Simulation summary

SmPtGe2 (Immm) by r2SCAN => volume 19.8 Å^3/atom
YCu2Sn2 (P4/nmm) by r2SCAN => volume 20.2 Å^3/atom
ordered Ga0.25Al1.75O3 (R-3) by r2SCAN => volume 8.6 Å^3/atom
Mo2SeS3 (P21/m) by r²SCAN+rVV10 => volume 18.8 Å^3/atom